Compound & Space group & Method & Remark & Harmonic mean of the directional hole effective masses [mₑ] \\
\hline
Mg3AlGaSe6 & R3m & OFR2 & doubtful: the gap is so narrow that the bands may be inverted & 0.379 \\
RbNaZnO2 & I4mm & N12 & doubtful & 2.240 \\